Simulation summary

r2SCAN+DMFT at 600 K with a fixed double counting, paramagnetic, with an assumed rate for phonons run on MnFe2Ga3 (space group P4/mmm), double counting: fixed, bands: r2scan, kelvin: 600 finished: electrical resistivity at 600 K from dynamical mean-field theory = 156 μΩ cm, S(600 K) from paramagnetic DMFT = -4 uV/K
r2SCAN+DMFT at 600 K with a fixed double counting, paramagnetic, with an assumed rate for phonons run on Fe9Nb2Tb (space group R-3m, rhombohedral) finished: electrical resistivity at 600 K from dynamical mean-field theory = 90 μΩ cm